| crystal | system | method | remark | result |
|---|---|---|---|---|
| a shorted capacitor of wurtzite Al0.75Sc0.25N (0001) between Ta-ended TaC(111) electrodes | 8 cation planes thick, ordered alloy with zigzag chains of the rarer cation, rock-salt TaC strained to fit the film, abrupt single-domain model | PBEsol on r²SCAN+rVV10 geometries | the same calculation in HSE06 missed its lab check | electron SBH at the interface on the tail side of the polarization vector 1.39 eV; Φ_n (P pointing toward the interface) 0.56 eV; hole Schottky barrier height with polarization pointing away from the interface 2.05 eV; p-type Schottky barrier with polarisation pointing towards the interface 2.89 eV |
| clean Si(001)-(2×1) surface | reaction SiHCl3(g) → SiCl3* + H* (dissociative adsorption) at neighbouring atoms of two dimers in one row (bare Ge and bare Ge), 2.36 nm² cell | HSE06-D3(BJ)//r²SCAN+rVV10 | not checked against measurements | ΔE_ads before reaction (negative if bound) -0.65 eV |